CsSiI3 [R3m] by HSE06 under pressure (with r²SCAN+rVV10's cells and pressures) -> volume deformation potential a_V of the smallest direct HSE06 gap 5.40 eV
CsNa2Pb2Cl7 [I4/mmm] by HSE06 under pressure (with r²SCAN's cells and pressures) -> volume deformation potential a_V of the smallest direct HSE06 gap 3.01 eV